Simulation summary

Within MS-PBEl, FrRuCl2F4 (P-1) (remark: not the ground state) is found to have a volume of 27 Å³ per atom.
BaCaO2 (P63/mmc) was studied in HISS, where its volume equals 17 Å³ per atom.